Calculated properties

Crystal & System & Functional & Mean Cu-F bond length between added atoms and substrate [Å] \\
\hline
fcc Cu(100) with 7.8 nm⁻² of F, randomly deposited and then annealed & mean of 2 realizations, slab cross-section 102 Å² & r2SCAN meta-GGA & 2.08 \\